HSE06 ΔSCF on r2SCAN geometries predicts that a hydroxyl's O at an O vacancy holding two H (charge +2) in a-In–Ga–Zn–O with cation ratio In:Ga:Zn = 2:1:2 (remark: a learned potential made the glass; some sites aren't minima in HSE06; some sites include a lasting rearrangement of the glass) has a scatter (1σ) of the core-level O 1s binding-energy shift (over 7 sites) of 0.31 eV.